| Formula | Space group | Functional | min. optical phonon freq. at Γ (imag. as negative) [cm^-1] |
|---|---|---|---|
| Ga$_4$SbP$_4$As | R3m | GFN1-xTB (tight binding) | -36.44 |